Simulation summary

With RPA+ on r²SCAN's orbitals, we obtain for interstitial Na (Na_{i}) diffusion in garnet Al5Y3O12 (+1 charge state) (remark: this method missed its lab check) a migration barrier (along [1 -1 1]) of 0.42 eV. With HSE06 hybrid DFT, we obtain for O_{i} in hexagonal Ti3Mg2O8 [P6_3mc, No. 186] a transition level above valence band (0/-2) of 2.77 eV and a transition level below conduction band (0/-2) of 1.62 eV. With r²SCAN+rVV10 with HSE06 band edges, we obtain for As_{Sb} in cubic ordered AlSb0.75As0.25 [P-43m, No. 215] (in the growth environment that most promotes this defect) a formation energy with Fermi level at valence band top (charge 0) of 0.04 eV. Calculations on Li_{Sr} in rhombohedral PtMgSr3O6 [R-3c, No. 167] with r²SCAN with HSE06 band edges (remark: further charges may be stable) yield a transition level above valence band (0/-1) of 0.87 eV and a transition level below conduction band (0/-1) of 3.62 eV. With r²SCAN+rVV10, we obtain for the (10-14) surface of NaNdSe2 [R-3m] (ending in NaNdSe2 over NaNdSe2) an outer atoms move out from slab middle (Se) of 0.04 Å, an outer atoms move out from slab middle (Na) of -0.02 Å and an outer atoms move out from slab middle (Nd) of -0.16 Å. Calculations on K vacancy migration in KCl (-1 charge state) with RPA+ on HSE06's orbitals yield a migration barrier (one hop, over the shortest distance, 4.45 Å) of 0.71 eV. Calculations on the O_{i}–O_{i} center in zinc blende Si0.5Ge0.5 (alloy in an ordered configuration) with HSE06 hybrid DFT (remark: shallow levels aren't counted) yield an only stable charge of 0 e. With r²SCAN+rVV10 with HSE06 band edges, we obtain for Br_{Se} in 2H-MoSe2 [P6_3/mmc, No. 194] (in the growth environment that most promotes this defect) (remark: The perfect crystal gains by a distortion that a defect or a carrier set off in another calculation, so it is probably unstable at 0 K, and these numbers are for the undistorted form) a formation energy with Fermi level in mid gap of 1.21 eV. With r²SCAN+rVV10, we obtain for the orthorhombic MgSrBaSbP(010) surface [Cmc2_1, No. 36] (top layer Ba, then P, from the bulk band edges) an electron affinity of 1.24 eV. With r2SCAN meta-GGA, we obtain for a self-trapped hole in calcite-type ScBO3 [R-3c] a trapping energy of 0.74 eV, a level above valence band of 2.06 eV and a distortion energy of 1.32 eV. With r2SCAN meta-GGA, we obtain for a disordered solid solution of Hf0.75V0.25B2 [P6/mmm, No. 191] a mean nearest neighbour distances (V–B) of 2.44 Å and a mean nearest neighbour distances (Hf–B) of 2.48 Å. With r2SCAN meta-GGA, we obtain for neutral v_{Zr} in orthorhombic ZrSc2N2 [Immm, No. 71] (Zr-rich limit) a defect formation energy of 3.62 eV.